| Compound | Symmetry | System | Functional | Remark | Result |
|---|---|---|---|---|---|
| lanthanum platinum palladium phosphide La<sub>2</sub>PtPdP<sub>2</sub> | Amm2, #38 | - | DFT-PBEsol | - | average volume per atom 20 A^3/atom |
| (100)-oriented intermetallic Ti<sub>2</sub>Ni<sub>2</sub>Al surface | P4/mbm, #127 | 10.1 Å film | DFT-r2SCAN | - | electronic density of states near the Fermi level (within about 0.2 eV) 0.895 states/eV per atom |
| indium gallium aluminum antimonide In<sub>2</sub>GaAl<sub>3</sub>Sb<sub>6</sub> | Pmm2, #25 | neutral missing In atom, 48-atom cell | DFT-HSE06 | - | theoretical largest eigenvalue gap in the neighborhood of the Fermi level 0.763 eV; theoretical gap between the highest occupied and lowest unoccupied levels 0.000 eV |
| (10-10)-oriented intermetallic Hf<sub>6</sub>ZrTi<sub>2</sub> surface | P6/mmm, #191 | 16.8 Å film | PET-OMAD-S (machine-learned potential) | - | surface energy per unit area 2.0 J m⁻² |
| (100)-oriented intermetallic Au<sub>5</sub>Ag<sub>2</sub>Cu surface | I4/mmm, #139 | 6.0 Å film | DFT-PBEsol | - | electronic density of states near the Fermi level (within about 0.2 eV) 0.318 states/eV per atom |
| Ca2AlNbO6 | P21/c | - | HISS | - | theoretical direct gap E<sub>g</sub>,dir 6.037 eV |
| (11-20)-oriented GaAl<sub>3</sub>As<sub>3</sub>Sb surface | P3m1, #156 | 8.2 Å film | DFT-r2SCAN | - | E<sub>vac</sub> − E<sub>VBM</sub> 5.4 eV |
| intermetallic TiW<sub>2</sub>Mn | - | (110)-oriented film, about 9 Å thick, with Zr for the outermost Ti | PBEsol+DMFT | - | maximum long-time d-shell magnetic moment in the paramagnetic phase 1.214 μB; maximum equal-time d-shell moment 2.370 μB; effective mass enhancement 1.502 |
| SnCdSSe | Pmmn, #59 | - | DFT-r2SCAN | - | average volume per atom 24 A^3/atom |
| (100)-oriented intermetallic Ca<sub>3</sub>Mg<sub>2</sub>Ga surface | Cmmm, #65 | 8.0 Å film | DFT-PBEsol | - | theoretical electronic band gap 0.0 eV |
| Ge<sub>6</sub>Si<sub>9</sub>Sb | C2/m, #12 | far pair | TM | doubtful: it includes the strain energy of another functional's geometry | pair binding energy (negative = bound) 0.083 eV |
| YTlGeBr<sub>6</sub> | P312, #149 | neutral missing Br atom, 27-atom cell | DFT-r2SCAN | - | total spin moment per cell 1 μB; largest on-site spin moment 0.369 μB |
| intermetallic PtNiAl<sub>2</sub> | - | (110)-oriented film, about 8 Å thick, with Fe for the outermost Al | HSEsol | - | E<sub>vac</sub> − E<sub>F</sub> 4.8 eV |
| LuVNO | P4/mmm, #123 | - | DFT-HSE06 | - | theoretical largest eigenvalue gap in the neighborhood of the Fermi level 1.957 eV; theoretical gap between the highest occupied and lowest unoccupied levels 1.957 eV; largest on-site spin moment 2.503 μB |
| (110)-oriented intermetallic VCr surface | Imma, #74 | 3.5 Å film | PET-OMat-S (machine-learned potential) | - | surface energy per unit area 3.0 J m⁻² |
| InAl<sub>2</sub>PAs<sub>2</sub> | P3m1, #156 | Si-on-Al substitution (site 4 of 4), 1 in 16 | DFT (LDA) | doubtful: the moment doesn't fit the electron count, so bands are partly filled on this k-mesh | theoretical gap between the highest occupied and lowest unoccupied levels 0.000 eV |